Calculated properties

With PBE, we obtain for the (100) face of zinc monoxide in P4_2/mnm (5.6 Å film) (remark: doubtful: it includes the strain energy of another functional's geometry) a surface energy of 0.63 J/m². With LDA, we obtain for the (111) face of antifluorite diiridium phosphide (12.9 Å film) (remark: doubtful: it includes the strain energy of another functional's geometry) a surface energy of 2.67 J/m². Calculations on the (11-20) face of AgCo in P-6m2 (8.1 Å film) with EAM (force field) yield a surface energy of 1.25 J/m². Calculations on the (11-20) face of AlGaNP in R3m (7.0 Å film) with PBE yield a surface energy of 0.35 J/m². Calculations on the (100) face of theta-aluminum(III) oxide (17.2 Å film) with PBE (remark: doubtful: it includes the strain energy of another functional's geometry) yield a surface energy of 0.65 J/m². When Al2O3 (phase not stated) is measured, the mean surface energy is 0.905 J/m² (face). With MACE-MPA-0 (machine-learned potential), we obtain for the (10-10) face of wurtzite copper monochloride (13.3 Å film) a surface energy of -0.10 J/m². Calculations on the (001) face of rutile tin(IV) oxide (8.0 Å film) with WC (remark: doubtful: it includes the strain energy of another functional's geometry) yield a surface energy of 2.07 J/m². Calculations on the (110) face of Na2PS3 in C2/m (11.1 Å film) with LDA (remark: doubtful: it includes the strain energy of another functional's geometry) yield a surface energy of 0.28 J/m². With MACE-MPA-0 (machine-learned potential), we obtain for the (110) face of orthorhombic stannous sulfide in Pnma (5.7 Å film) a surface energy of 0.40 J/m². Calculations on the (001) surface of YN in Fm-3m (14.5 Å film) with SevenNet-0 (machine-learned potential) yield a surface energy of 0.88 J/m². Calculations on the (001) face of scheelite lanthanum orthoniobate (8.6 Å film) with MACE-MPA-0 (machine-learned potential) yield a surface energy of 0.69 J/m². With rSCAN, we obtain for the (001) face of C49-titanium disilicide (8.9 Å film) (remark: doubtful: it includes the strain energy of another functional's geometry) a surface energy of 1.67 J/m². With MACE-MPA-0 (machine-learned potential), we obtain for the (11-20) face of alpha-lithium aluminium oxide (4.2 Å film) a surface energy of 2.08 J/m². Calculations on the (001) surface of WMo in Pmmm (15.6 Å film) with PW91 (remark: doubtful: it includes the strain energy of another functional's geometry) yield a surface energy of 2.97 J/m². With RPBE, we obtain for the (010) face of NbTaAsP in Imm2 (6.8 Å film) (remark: doubtful: it includes the strain energy of another functional's geometry) a surface energy of 2.19 J/m². With PBE, we obtain for the (110) face of rock-salt lead monoselenide (4.4 Å film) a surface energy of 0.18 J/m². Calculations on the (110) face of PbCdNa2 in F-43m (5.3 Å film) with PBEsol (remark: doubtful: it includes the strain energy of another functional's geometry) yield a surface energy of 0.32 J/m². Calculations on the (11-20) surface of Li2SnN2 in P-3m1 (8.1 Å film) with MACE-MPA-0 (machine-learned potential) yield a surface energy of 1.23 J/m². Calculations on the (11-20) surface of wurtzite AlN in P63mc (4.7 Å film) with vdW-DF-C09 yield a surface energy of 2.89 J/m². With PBE, we obtain for the (010) face of GeSiN2O in Cc (8.6 Å film) a surface energy of 1.73 J/m². Calculations on the (010) surface of Si3CSn2 in Imm2 (11.8 Å film) with PBEsol yield a surface energy of 1.11 J/m². Calculations on the (100) face of CuYAs2 in P4/nmm (7.7 Å film) with PBEsol yield a surface energy of 1.26 J/m². With r2SCAN, we obtain for the (001) face of B1 lead monotelluride (12.9 Å film) a surface energy of 0.19 J/m². With revPBE, we obtain for the (100) surface of SiHfO4 in P4/nbm (10.1 Å film) (remark: doubtful: it includes the strain energy of another functional's geometry) a surface energy of 0.50 J/m². With PET-MAD-S 1.6 (machine-learned potential), we obtain for the (0001) surface of TaGeSi in P3212 (6.7 Å film) a surface energy of 1.99 J/m². With SCAN, we obtain for the (010) face of Cd2BeSSe2 in Imm2 (18.4 Å film) (remark: doubtful: it includes the strain energy of another functional's geometry) a surface energy of 0.43 J/m². Calculations on the (111) face of Cu2Co in Fm-3m (9.6 Å film) with MACE-MPA-0 (machine-learned potential) (remark: doubtful: the cells may differ in a second way, such as a distortion that only some of them made, so their differences needn't come from the stated change) yield a surface energy of 0.14 J/m². With PET-OMat-S (machine-learned potential), we obtain for the (010) surface of Nb2Se3 in P21/m (3.4 Å film) a surface energy of 0.57 J/m². With PBEsol, we obtain for the (100) face of Nb3TaS8 in Cmmm (12.7 Å film) a surface energy of 0.49 J/m². With r2SCAN, we obtain for the (11-20) face of GaInAs2 in R3m (10.6 Å film) (remark: doubtful: it includes the strain energy of another functional's geometry) a surface energy of 0.57 J/m². With PBE, we obtain for the (10-10) surface of LaPd2In in P63/mmc (4.0 Å film) (remark: doubtful: it includes the strain energy of another functional's geometry) a surface energy of 1.25 J/m². Calculations on the (10-10) face of thallium bismuth ditelluride in R-3m (6.6 Å film) with PBE yield a surface energy of 0.32 J/m².